Co on Si's site in Si2N2O (Cmc21) (charge +1, spin 3, about C1 symmetry, nucleus: Co with 1 O at 1.74 Å and 3 N at 1.80 to 1.91 Å, part of the defect and with the most spin) was studied in PBEsol on HSE06 geometries (remark: not a gapped ground state in this method), where its ∫(ρ↑ − ρ↓) dV over the atom's Voronoi cell equals 2.941 electrons.

Within hybrid DFT (HSE06), V_Ga near the HfO2/GaN(0001) interface (0.9 Å into the GaN from interface 1 (Ga-face (0001) GaN against HfO2), site bonded to 3 N + 1 O) (remark: one site in one model; this method missed its lab check) is found to have a defect level above the GaN VBM for a change of charge from -2 to -3 with atoms frozen in the initial-state geometry of 2.85 eV, an energy gained by relaxing the defect in charge state -3 from the geometry of charge state -2 of 0.78 eV, a defect level above the GaN VBM for a change of charge from -3 to -2 with atoms frozen in the initial-state geometry of 1.41 eV, an energy gained by relaxing the defect in charge state -2 from the geometry of charge state -3 of 0.65 eV and a mass-weighted structural difference between the equilibrium geometries in charge states -2 and -3 of 2.5 amu^½ Å.

Os on In's site in bixbyite In2O3 (Ia-3) (charge +3, spin 1, on the In site with 6 O at a mean 2.19 Å, about C2 symmetry, nucleus: O with 1 Os at 1.87 Å and 3 In at 2.34 to 2.43 Å, 1.87 Å from the atom with the most spin, mean of 2 alike) was studied in hybrid DFT (HSE06), where its a_iso(¹⁷O) equals -6.83 MHz, its ¹⁷O dipolar hyperfine coupling T (A∥ = a_iso + 2T) equals 6.14 MHz, its quadrupolar coupling constant χ of oxygen-17 equals 3.93 MHz, its asymmetry of the EFG tensor equals 0.87, its ∫(ρ↑ − ρ↓) dV over the atom's Voronoi cell equals 0.141 electrons and its local s-channel spin population (PAW-sphere projection) equals 0.002 electrons.

interstitial H near the interface of SiO2 on Si0.5Ge0.5(001) strained to Si (5.4 Å into the amorphous SiO2 from interface 1, bonded to 1 O at charge +1, bonded to 1 Si at charge -1) was studied in TASK (remark: one site in one model; its depth differs with its charge; the same calculation in HSE06 missed its lab check), where its effective electron correlation energy, U_eff, of the defect in charge state 0 equals -0.43 eV.

Within ωB97M-V/C-PCM//B3LYP-D4, the cleavage of the Si–Ge bond by aqueous OH⁻ in the Si(OH)F2-GeH3 cluster model of SiGe (3 added explicit waters, c(etchant) = 1 mol/L, along the associative path) (remark: this method missed its lab check) is found to have a Gibbs energy ΔG of the post-reactive complex relative to the reactants at infinite separation (25 °C) of -152.1 kJ/mol.

Within hybrid DFT (HSE06), F on O's site in amorphous In-Zn oxide (In:Zn = 1:5) (at an O site originally bonded to Zn at 1.93 Å, Zn at 1.99 Å, Zn at 2.04 Å, Zn at 2.07 Å) (remark: a learned potential made the glass; not checked against measurements; one site in one model) is found to have a reaction energy for filling the oxygen vacancy with ½F2 (charge state 0 → +1, Fermi level at the CBM, negative if favorable) of -5.47 eV and a reaction energy for filling the oxygen vacancy with ½F2 (charge state +2 → +1, Fermi level at the CBM, negative if favorable) of -4.59 eV.

A Si atom (in C5H14OSbSeSi; bonded to 3 C and Se) of the adsorbed product of the step O-Sb(OEt)2* + Se(SiMe3)2 → O-Sb(OEt)(Se(SiMe3))* + SiMe3(OEt) (earlier: Sb(OEt)3 binds at O-H and loses OEt as EtOH) on α-cristobalite SiO2(101) slab with single (Q3) silanols at a coverage of 4.9 nm⁻² (θ = 0.61 nm⁻²) was studied in PBEsol ΔSCF on r2SCAN+rVV10 geometries (remark: not checked against measurements; the product may have lower forms; less sure, as electrons probably drifted into a level that the hole pulls down), where its core-level Si 2p3/2 binding-energy shift (relative to Si bonded to 3 C and Se in gaseous Se(SiMe3)2) equals 0.01 eV.

the decomposition of adsorbed Mo(NH3)(PF3)5 to adsorbed Mo(NH3)(PF3)4 and PF3 over the Mo/N-terminated (001) surface of β-Mo2N was studied in optB88-vdW//rev-vdW-DF2 (remark: this method puts whole depositions too far uphill), where its reaction energy with each species adsorbed separately equals -1.74 eV.